Sc4Y (110) (I4/mmm, no. 139), 4.7 Å slab by HSE06 hybrid DFT -> calculated Eg 0.00 eV